Computed values

Compound	System	Functional	Remark	Result
β-Si3N4(0001) with 6.0 NH2 and 6.0 NH per nm²	etch step (*N)2(*NH)Ge(NH2) + HCl(g) → (*N)2(*NH)GeCl + NH3(g) (HCl replacing NH2; Ge in place of the reacting Si atom), 1.50 nm² cell	HSE06-D3(BJ)//r²SCAN+rVV10 with a ωB97M-V cluster correction	r2SCAN+rVV10 missed its lab check on barriers; a higher saddle may lie on the way; a proton is already shared or passed in the adsorbed state; the saddle covers only a later part of the step	activation barrier (from the adsorbed state) 1.33 eV; overall barrier (largest rise from any state to a later one, desorption included) 1.33 eV
ZnF<sub>2</sub>(110) slab	ligand transfer F* + GeCl4 → Cl* + GeFCl3, which hands Cl to a top Zn atom (originally bonded to 5 F), A = 1.65 nm² per surface cell	HSE06-D3(BJ)//r²SCAN+rVV10	r2SCAN+rVV10 missed its lab check on barriers	activation barrier (from the adsorbed state) 0.54 eV; transition-state energy (relative to the separated reactants) -0.25 eV; reverse barrier (from the adsorbed products) 0.27 eV
(110) RuAl with 6.0 Cl nm⁻² on its terrace	etch step *RuCl3 + *Cl → RuCl4(g) (the Ru is an adatom, and takes Cl from the terrace), A = 1.00 nm² per surface cell	r²SCAN+rVV10	not checked against measurements; r2SCAN+rVV10's magnetism here may be an artefact; the saddle may be that of another motion	activation barrier 0.10 eV; reverse barrier (from the adsorbed products) 0.26 eV
α-cristobalite SiO2(101) with 4.9 single silanols per nm²	etch step (*O)3SiBr + HF(g) → (*O)3SiF + HBr(g) (HF replacing Br), 1.63 nm² cell	HSE06-D3(BJ)//r²SCAN+rVV10 with a ωB97M-V cluster correction	r2SCAN+rVV10 missed its lab check on barriers	activation barrier (from the adsorbed state) 1.74 eV
non-crystalline CaMgSi<sub>2</sub>O<sub>6</sub>	reaction Si-O + NH3 → Si-NH2 + H-O of one molecule with one Si-O bond, at one 1.62 Å bond picked for a low transition state, with the attacked Si bonded to 4 O, and the leaving O to 1 Si, 2 Mg and 1 Ca at angles of 77°, 96° and 147° to the bond	PBE0-D3(BJ) on r²SCAN+rVV10 geometries	barely checked against measurements; a learned potential made the glass; other bonds change too; probably about 0.2 eV too low, to judge by coupled cluster on molecules; the search is unsure in glasses with a metal; the highest of 3 saddles; includes the molecule's move from another atom, where it may react more easily; the attacked bond doesn't fully break	activation barrier (from the molecule's lowest state beside the bond) 1.55 eV
hydroxylated monoclinic HfO<sub>2</sub>(-111) surface bearing 2.3 terminal OH, 2.3 bridging OH and 2.3 H<sub>2</sub>O per nm²	reaction O-H* + WF6 → O-WF5* + HF (first ligand exchange), lateral cell size 1.31 nm²	RPBE//r²SCAN+rVV10	r2SCAN+rVV10 missed its lab check on barriers; a higher saddle may lie on the way	activation barrier (from the adsorbed state) 0.82 eV; transition-state energy (relative to the separated reactants) 0.72 eV
Si0.5Ge0.5(100), with OH on each dimer's Si and H on its Ge, on alternate sides of the row	etch step (*Ge)(*GeH)(*Si)Si(OH) + HF(g) + HF(g) → (*Ge)(*GeH)(*Si)SiF + HF(g) + H2O(g) (HF replacing OH, with a second HF as the proton's relay), at a site where one Si atom starts bonded to O at 1.66, Si at 2.37, Ge at 2.39, Ge at 2.46 Å, 1.22 nm² cell	ωB97M-V//r²SCAN+rVV10	r2SCAN+rVV10 missed its lab check on barriers; one random arrangement of the alloy	activation barrier (from the adsorbed state) 0.75 eV; transition-state energy (relative to the separated reactants) -0.30 eV; reverse barrier (from the adsorbed products) 0.94 eV; overall barrier (largest rise from any state to a later one, desorption included) 0.84 eV
OH-terminated Si(111) (one OH per top-layer Si)	etch step (*Si)3Si(OH) + HF(g) + H2O(g) → (*Si)2SiF(OH) + *SiH + H2O(g) (HF breaking the Si-Si back bond, with H2O as the proton's relay), 1.15 nm² slab model	r²SCAN+rVV10	this method missed its lab check on barriers; a higher saddle may lie on the way	activation barrier (from the adsorbed state) 1.92 eV; transition-state energy (relative to the separated reactants) 0.13 eV; reverse barrier (from the adsorbed products) 1.56 eV